When the (111) surface plane of Cu2P (space group Fm-3m) (15.6 Å thin film) is calculated with BLYP (remark: doubtful: it includes the strain energy of another functional's geometry), the surface formation energy is 0.35 J m⁻².
We ran PBEsol on the (110) surface plane of thorium monoantimonide (ThSb) (space group Pm-3m) (10.8 Å thin film) and found that its surface formation energy is 0.88 J m⁻².
When the (001) surface of Sc6Rh5Ge (space group Immm) (20.5 Å film) is calculated with PET-MAD-S 1.6 (machine-learned potential), the surface formation energy is 1.77 J m⁻².
When the (11-20) surface plane of BaSrPtSi (space group R3m) (4.3 Å thin film) is calculated with r2SCAN+SOC (remark: doubtful: it includes the strain energy of another functional's geometry), the surface formation energy is 0.62 J m⁻².